Compound  Symmetry  Method  Calculated smallest direct gap [eV]
ZrSi4C5  P3m1  revTPSS  1.064